We ran RPBE on As transport along the Σ11 (113)/[1-10] symmetric tilt grain boundary in face-centred cubic Rh (remark: the same calculation in r2SCAN missed its lab check) and found that its solute segregation energy from the preferred site in bulk rhodium (negative for binding) is -0.45 eV.